PBE+D3(BJ) run on HfZrO4 (C2/m), sheet, 2 layers (remark: doubtful) finished: directional harmonic mean hole mass ⟨1/m_h*⟩⁻¹ = 2.373 mₑ
DFT-r2SCAN run on BaO₆SnSrTi (Pmmm) finished: directional harmonic mean hole mass ⟨1/m_h*⟩⁻¹ = 1.197 mₑ